DFT results

Compound; Case; Theory; Remark; Result
amorphous Ga-Zn-O with Ga:Zn = 1:2; "O atom (bonded to 1 Ga and 2 Zn; 2.77 Å from the defect) at interstitial H (charge -1; as a hydroxyl; nearest metals Ga at 2.5 Å, Zn at 2.6 Å, Ga at 2.7 Å, Zn at 2.7 Å and Zn at 2.7 Å)"; LAK on r²SCAN geometries; "such values missed their lab check; a learned potential made the glass; metals trap two of the electrons, and in HSE06 such forms are almost never as stable as charge +1"; oxygen-17 quadrupolar coupling C_Q 3.74 MHz
amorphous In-Ga-O with In:Ga = 1:1; "O atom (bonded to 2 In and 1 Ga; 3.93 Å from the defect) at interstitial H (charge -1; as a hydroxyl; nearest metals In at 2.5 Å, In at 2.5 Å, In at 2.6 Å, In at 2.8 Å and Ga at 3.0 Å)"; HSE06 on r²SCAN geometries; "such values missed their lab check; a learned potential made the glass; metals trap two of the electrons, and in HSE06 such forms are almost never as stable as charge +1; includes a lasting rearrangement of the glass"; oxygen-17 quadrupolar coupling C_Q 5.35 MHz
amorphous Ga-Zn-O with Ga:Zn = 5:1; "O atom (bonded to 3 Ga; 3.36 Å from the defect) at an O vacancy (charge +2; the missing O was bonded to 3 Ga; nearest metals Ga at 1.8 Å, Ga at 2.4 Å, Ga at 2.6 Å, Ga at 2.9 Å and Ga at 3.3 Å)"; r2SCAN meta-GGA; "such values missed their lab check; a learned potential made the glass; includes a lasting rearrangement of the glass"; "oxygen-17 quadrupolar coupling C_Q 5.47 MHz; quadrupole asymmetry parameter η 0.44"
amorphous In-Ga-Zn oxide (In:Ga:Zn = 1:1:4); "O atom (bonded to 4 Zn; 3.12 Å from the defect) at interstitial H (charge -1; as a hydroxyl; nearest metals Zn at 2.5 Å, Zn at 2.7 Å, Zn at 2.8 Å, Zn at 2.8 Å and Ga at 3.0 Å)"; LAK on r²SCAN geometries; "such values missed their lab check; a learned potential made the glass; metals trap two of the electrons, and in HSE06 such forms are almost never as stable as charge +1"; oxygen-17 quadrupolar coupling C_Q -2.18 MHz